Simulation summary

an N vacancy with added F near the interface of Si3N4 on the polar faces of GaN, 6.0 Å into the GaN from interface 2, the N face, (000-1), of GaN against Si3N4
functional: DFT-HSE06
remark: one site in one model; not checked against measurements
energy required to remove the F atom to a free neutral atom at fixed defect charge +2: 6.19 eV
energy required to remove the F atom to a free neutral atom at fixed defect charge +1: 3.61 eV
energy required to remove the F atom to a free neutral atom at fixed defect charge 0: 4.37 eV
E_bind(F) (relative to the isolated atom, ε_F at the VBM of GaN, positive if exothermic): 5.84 eV
E_b vs. free F atom (E_F = E_v + E_g/2 in GaN, > 0 if bound): 4.88 eV
energy cost of removing the bound F as a free atom with E_F at the conduction band edge of GaN: 4.35 eV